DFT results

* K₄AtO₅ (I4, no. 79): r2SCAN volume 18.6 Å³ per atom